DFT results

crystal, method, work of separation (WoS) [J/m²], d_min (film–substrate) [Å], work function of Cr2AlC minus that of NdS [eV]
hexagonal Cr2AlC(0001)/cubic NdS(100), r2SCAN+rVV10, 2.23, 2.37, 2.32